Computed values

Calculations on an H atom (neighbours Zn at 1.62 Å (which has 3 O), Zn at 1.65 Å (2 O); nearest O at 2.71 and 2.84 Å) at an O vacancy holding two H (charge 0; as two H on metals; the missing O was bonded to 3 Zn; nearest metals Zn at 1.6 Å, Zn at 2.1 Å, Zn at 2.3 Å, Zn at 3.1 Å and In at 3.7 Å) in a-InGaZnO4 (cooling rate 270 K/ps) with LAK on r2SCAN geometries (remark: such values missed their lab check, which had only other elements; a learned potential made the glass) yield a ²H C_Q of 0.073 MHz and an EFG tensor asymmetry of 0.47.